Calculated properties

We ran PBEsol ΔSCF on r2SCAN+rVV10 geometries on a surface O atom (bonded to 3 Hf, and to Hf of the adsorbate; 1.3 Å below the adsorbate-free surface's top heavy atom) beside the adsorbed product of the step O-Hf(NMe2)3* → O-Hf(NMe2)(NMeCH2)* + HNMe2 (earlier: Hf(NMe2)4 binds at O-H and loses NMe2 as HNMe2) on hydroxylated monoclinic HfO2(-111), with 2.3 terminal OH and 2.3 bridging OH per nm² (coverage 0.76 per nm²) (remark: its lab check passed, but had no case like this; the product may have lower forms) and found that its core-level O 1s binding energy (from the vacuum level of the adsorbate-free surface, calibrated to one measured line) is 535.64 eV and its core-level O 1s binding-energy shift (relative to the substrate's own line) is 0.29 eV.
When a free-standing [2$\bar{1}$$\bar{1}$0] NW (diameter 0.44 nm) of Ru (ruthenium) (No. 194) (3 atoms in one repeat length) is calculated with r2SCAN meta-GGA (remark: magnetic here, unlike the bulk, perhaps spuriously), the density of states at the Fermi level is 0.903 states/(eV atom).
When the P-B pair (P$_{Si}$–B$_{Si}$) in beta-silicon nitride (lowest-energy structure taken separately for each charge) is calculated with HSE06 hybrid DFT (remark: not checked against measurements), the lowest principal value of the elastic dipole (positive if it expands the crystal) (charge 0) is -17.7 eV, the middle principal value of the elastic dipole (positive if it expands the crystal) (charge 0) is -16.7 eV and the highest principal value of the elastic dipole (positive if it expands the crystal) (charge 0) is -15.5 eV.
We ran ωB97X-D3(BJ) on the gas-phase proton-transfer reaction GaF$_3$ + HI → GaF$_2$I + HF and found that its Ga-I distance (new bond in the first product) is 2.41 Å, its Ga-I Mayer bond order (new bond in the first product) is 1.22, its Hirshfeld charge on the Ga in the first product is 0.63 e, its H-F distance (new bond in the second product) is 0.93 Å and its H-F Mayer bond order (new bond in the second product) is 0.97.
When a H interstitial in bixbyite indium oxide (charge +1, atom: In with 6 O at 2.08 to 2.68 Å, 3.7 Å from the defect) is calculated with HSE06 ΔSCF on r2SCAN geometries (remark: such values missed their lab check, which had only other elements), the core-level In 3d binding-energy shift (relative to the same site in the perfect crystal) is 0.66 eV and the core-level In 3d binding-energy shift (relative to the mean over In's sites in the perfect crystal) is 0.67 eV.
When the gas-phase reaction SiH3(OMe) → SiH2(OMe) + H is calculated with a collision-limit estimate on CCSD(T)//PBE0-D3(BJ) (remark: not checked against measurements), the log10 of an upper bound on the high-pressure rate constant in s⁻¹ (200 °C) is -25.8, the log10 of an upper bound on the high-pressure rate constant in s⁻¹ (300 °C) is -18.3 and the log10 of an upper bound on the high-pressure rate constant in s⁻¹ (400 °C) is -13.0.
When gaseous MoOCl(NEtMe) (name: chloro(ethylmethylamido)oxomolybdenum) is calculated with ωB97M-V//ωB97X-D3(BJ) (remark: not checked against measurements), the anion vertical detachment energy is 1.48 eV.
We ran r2SCAN+rVV10 with HSE06 band edges on S replacing Se in 2H-tungsten diselenide (No. 194) and found that its only stable charge is 0.00 e.
When a Ga atom (bonded to 4 O; 2.93 Å from the defect) at an O vacancy holding two H (charge 0; as two H on metals; the missing O was bonded to 2 In and 1 Ga; nearest metals In at 2.0 Å, Ga at 2.0 Å, In at 2.9 Å, Ga at 3.6 Å and Ga at 3.9 Å) in amorphous InGaZnO$_4$ is calculated with LAK on r2SCAN geometries (remark: such values missed their lab check; a learned potential made the glass; includes a lasting rearrangement of the glass), the quadrupole coupling C_Q of ⁷¹Ga is -10.1 MHz.
We ran RPBE on non-defect Zn-O bond near the interface of a-InGa$_3$Zn$_2$O$_8$ covered by a-Al$_2$O$_3$ (1.6 Å into the amorphous InGa3Zn2O8 from interface 1, total charge 0, reaction: Zn-O + H2 → Zn-H + H-O) (remark: one path at one site in one model; not checked against measurements) and found that its forward barrier is 0.41 eV, its reverse barrier is 0.13 eV and its reaction energy (final less initial state) is 0.28 eV.
We ran r2SCAN+rVV10 on rescaled rev-vdW-DF2 geometries on inward diffusion of O at the Al-terminated θ-CuAl2(001) surface (the most weakly bound atom of an adsorbed layer of 5.5 O atoms/nm² (4 per cell), with the others left on the surface, from its most stable site on the surface to that up to 2.15 Å deep) (remark: not checked against measurements) and found that its overall barrier (without zero-point energy) is 2.05 eV.
When CH3CH2CH2CH adsorbed on Si-terminated HfSi(210) (axes b < c < a) is calculated with optB88-vdW//rev-vdW-DF2 (remark: the same calculation in rev-vdW-DF2 missed its lab check), the formation energy (against CH4(g) and H2(g)) is 2.07 eV.
When an N atom (bonded to 2 C and Si, and to Si of the surface) of intact adsorbed SiMe3(NMe2) on bare, unpassivated NiSi(010) (space group No. 62, Pnma setting, b shortest) (adsorption density 0.89 nm⁻²) is calculated with r2SCAN ΔSCF on r2SCAN+rVV10 geometries (remark: its lab check passed, but had no case like this; the thin slab distorts; the surface is metastable, as it has a lower form), the core-level N 1s binding energy (from the Fermi level, calibrated to one measured line) is 400.31 eV.
When the gas-phase reaction AlCl3(PMe3) → AlCl3 + PMe3 is calculated with PBE0-D3(BJ) (remark: this method missed its lab check), the bond dissociation enthalpy at 298 K is 163.9 kJ/mol and the reaction entropy at 298 K and 1 bar is 157 J/(mol K).
When Cu_i in amorphous Si$_4$O$_5$N$_2$ (q = 0 e, averaged over the simulation cells) is calculated with DD-PBE0 on r2SCAN geometries (remark: not checked against measurements; a learned potential made the glass; charge or spin leaves the guest in some cells; a lower path may be missing), the barrier to migrate 10 Å from its lowest site is 2.43 eV.
We ran r2SCAN+rVV10 on one H2O molecule in a-SiO$_2$ (remark: this method missed its lab check on average over such films; a learned potential made the glass; in some cells what the saddle joins is unconfirmed, or the barrier is only a lower bound for its path, or the gas only turns or shifts at the saddle, or one of the path's saddles is unconfirmed, so the barrier may be too low, or the top is approximate, as no saddle converged, or a lower path may be missing) and found that its barrier to permeation (highest point of the easiest path through the glass, relative to the free gas, median over 5 cells) is 0.13 eV, its barrier to permeation with zero-point energy (highest point of the easiest path through the glass, relative to the free gas, median over 5 cells) is 0.23 eV, its barrier to diffusion (highest point of the easiest path through the glass, relative to the lowest site, median over 5 cells) is 0.63 eV and its barrier to diffusion with zero-point energy (highest point of the easiest path through the glass, relative to the lowest site, median over 5 cells) is 0.68 eV.
We ran ωB97M-V//ωB97X-D3(BJ) on the gas-phase dissociative electron attachment e⁻ + tBuCl → CH3CClCH3 + CH3⁻ (parent molecule: tert-butyl chloride) (remark: not checked against measurements) and found that its thermochemical threshold energy at 0 K is 3.64 eV.
When SiCl3F adsorbed on Si-terminated CoSi2(111) is calculated with rev-vdW-DF2 (remark: this method missed its lab check on binding energies), the harmonic free energy of adsorption at 10 Pa (200 °C) is 0.82 eV, the harmonic free energy of adsorption at 10 Pa (300 °C) is 1.06 eV and the harmonic free energy of adsorption at 10 Pa (400 °C) is 1.29 eV.
When isolated Cu_ad on Ir(111) (biaxial tension, ε = 1.5%) is calculated with r2SCAN+rVV10 (remark: not checked against measurements; the program warned about an electronic state), the hopping diffusion barrier in the easiest direction is 0.167 eV.
When Si(nPr)Cl3 adsorbed on Si(100)-(2×1), with one OH and one H on each dimer, and every OH on the same side of the row (associative (non-dissociative) adsorption at 0.85 nm⁻²) is calculated with r2SCAN+rVV10, the deformation energy of the surface is 0.02 eV, the deformation energy of the adsorbate is 0.00 eV, the interaction energy of the deformed adsorbate and surface is -0.52 eV and the nonlocal dispersion term of the adsorption energy is -0.33 eV.
We ran rev-vdW-DF2 on the Ru_Ni defect at a site 5.2 Å under the (100) surface of ferromagnetically ordered Ni (remark: this method missed its lab check on pure metals) and found that its substitution energy (Ru taken from solid Ru, Ni returned to ferromagnetic solid Ni) is 0.49 eV.
We ran r2SCAN meta-GGA on the Lomer dislocation in GaSb (gallium antimonide) (No. 216) (Burgers vector 1/2⟨110⟩, line along ⟨110⟩, glide plane (001), core structure: 5/7 ring, dipole array with cores 22 Å apart) (remark: not checked against measurements; the cell has little or no gap, so it may not be converged; depends a little on where the elastic correction puts the line; the crystal between the cell's cores is strongly sheared) and found that its core energy (core radius b, mean of the Ga and Sb cores) is 0.138 eV/Å.
When scission of surface-bound CHNH$_2$ into surface-bound NH$_2$ and CH on Mo(321) is calculated with RPBE//rev-vdW-DF2 (remark: not checked against measurements), the reaction energy (each species adsorbed separately) is -1.53 eV.
We ran r2SCAN+rVV10 on Ti:HfO$_2$ in the antipolar Pbca phase, 6.25 cation% Ti (lattice-matched to the polar phase's (111) plane under 0% biaxial strain, own minimum-energy orientation, cation disorder from a single Hf$_{30}$Ti$_2$O$_{64}$ SQS) and found that its effective coordination number of Ti is 6.4, its mean bond length of Ti is 2.045 Å, its effective coordination number of Hf is 6.9, its mean bond length of Hf is 2.134 Å, its effective coordination number of O is 3.4 and its mean bond length of O is 2.125 Å.